First-principles data

When Li3HoSb2 (space group P-3m1) is calculated with r²SCAN, the K0 is 47 GPa.